DFT results

Within r²SCAN, the (112) Ca5Si3 surface (I4/mcm, no. 140) is found to have a workfunction of 2.26 eV.
Within r2SCAN+rVV10, CuP4S3Br (P-1, no. 2) is found to have a net magnetization of 0.00 μB per atom.
Within r2SCAN+D4, S (sulfur) (Pbcn, no. 60) is found to have a compression modulus of 8 GPa. Experimentally, S (orthorhombic, Fddd) has a bulk modulus of 7.7 GPa.
SrGa2Se4 (strontium selenogallate) (Cccm, no. 66) was studied in r²SCAN, where its compression modulus equals 33 GPa.